Simulation summary

La2PdCuGe2 [P-6m2, No. 187], neutral Pd_i defect, 24-atom host supercell / DFT (PBEsol) / density of states within about 0.4 eV of the Fermi energy: 0.575 states/eV per atom
Sr2Cu3O5 [Cmmm, No. 65] / BEEF-vdW / density of states within about 0.4 eV of the Fermi energy: 0.266 states/eV per atom
Pt2BiSe3 [R-3m], In substituting for Bi, 1 in 4 / rVV10 / density of states within about 0.4 eV of the Fermi energy: 0.422 states/eV per atom
Nb2BAs [P63/mmc, No. 194], Sn_As defect, 1 out of 8 / DFT (r2SCAN) / density of states within about 0.4 eV of the Fermi energy: 0.313 states/eV per atom
Ca2MgPt7P3 [I-4m2, No. 119], neutral V_Pt defect (site 2 of 4), 26-atom host supercell / hybrid DFT (HSE06) / density of states within about 0.4 eV of the Fermi energy: 0.257 states/eV per atom
Fe4Pt3Pd [P4/mmm] / DFT (PBEsol) / density of states within about 0.4 eV of the Fermi energy: 0.767 states/eV per atom / spin polarization ratio near the Fermi energy: -34.61 % / largest atomic spin magnetic moment: 2.923 Bohr magnetons
Ru7Rh5 [P-6m2], Au substituting for Rh (next to 9 Rh and 3 Ru), 6.67% Au / DFT (PBEsol) / density of states within about 0.4 eV of the Fermi energy: 1.058 states/eV per atom
Nb5Au2 [I4/mmm] / vdW-DF2 / density of states within about 0.4 eV of the Fermi energy: 0.932 states/eV per atom
Sr2Au4Zn3Ga [C222], Co substituting for Zn (4-fold site), 1 in 9 / AM05 / density of states within about 0.4 eV of the Fermi energy: 0.502 states/eV per atom / spin polarization ratio near the Fermi energy: -16.05 % / total spin magnetic moment of the cell: 1.28 Bohr magnetons / largest atomic spin magnetic moment: 1.511 Bohr magnetons
CuIn4AlO8 [F-43m, No. 216] / hybrid DFT (HSE06) / density of states within about 0.4 eV of the Fermi energy: 0.330 states/eV per atom / largest atomic spin magnetic moment: 0.047 Bohr magnetons
Ti2Pt2S5O3 [Cm, No. 8] / mBEEF / density of states within about 0.4 eV of the Fermi energy: 0.141 states/eV per atom
ordered HfTa0.5Nb1.5C3 [P-3m1, No. 164], neutral V_Nb defect (site 1 of 2), 36-atom host supercell / hybrid DFT (HSE06) / density of states within about 0.4 eV of the Fermi energy: 0.215 states/eV per atom
TaRuCo2 [I4/mmm, No. 139] / vdW-DF-cx / density of states within about 0.4 eV of the Fermi energy: 1.085 states/eV per atom
ordered PtSe1.6Te0.4 [P-3m1, No. 164], neutral Pt_i defect, 45-atom host supercell / rVV10 / density of states within about 0.4 eV of the Fermi energy: 0.367 states/eV per atom
Fe4Pt3Ni [C2/m, No. 12] / hybrid DFT (HSE06) (remark: doubtful: the cells may be in different spin or electronic states, so their differences needn't come from the stated change) / density of states within about 0.4 eV of the Fermi energy: 0.357 states/eV per atom / spin polarization ratio near the Fermi energy: -48.27 % / largest atomic spin magnetic moment: 3.478 Bohr magnetons
Ca2Al3Si4 [P21, No. 4], Mg_Ca defect (site 1 of 2), 1 out of 8 / DFT-LDA / density of states within about 0.4 eV of the Fermi energy: 0.357 states/eV per atom
InAl3N3P [P3m1, No. 156] / DFT (r2SCAN) / density of states within about 0.4 eV of the Fermi energy: 0.062 states/eV per atom
TaNb2WP4 [Pmm2, No. 25] / hybrid DFT (HSE06) / density of states within about 0.4 eV of the Fermi energy: 0.280 states/eV per atom
MnRh3Zn4 [P4/mmm, No. 123], neutral V_Mn defect, 32-atom host supercell / r²SCAN+rVV10 / density of states within about 0.4 eV of the Fermi energy: 0.471 states/eV per atom / spin polarization ratio near the Fermi energy: -4.89 % / total spin magnetic moment of the cell: 11.36 Bohr magnetons / largest atomic spin magnetic moment: 3.902 Bohr magnetons
PdAu5In2 [Pbam, No. 55], neutral V_Pd defect, 32-atom host supercell / HSE03 / density of states within about 0.4 eV of the Fermi energy: 0.297 states/eV per atom
K2TaBr4I2 [I4/mmm] / DFT-LDA / density of states within about 0.4 eV of the Fermi energy: 0.611 states/eV per atom
Zr5Al2Sb [Fmmm], Bi substituting for Sb, 1 in 4 / DFT-LDA / density of states within about 0.4 eV of the Fermi energy: 1.162 states/eV per atom
Zr3Nb2MoN6 [P-6m2, No. 187], neutral V_Mo defect, 48-atom host supercell / SG4 / density of states within about 0.4 eV of the Fermi energy: 0.414 states/eV per atom
Ti3Sn [Pm-3m, No. 221], Ca_Sn defect, 1 out of 8 / DFT-LDA / density of states within about 0.4 eV of the Fermi energy: 1.345 states/eV per atom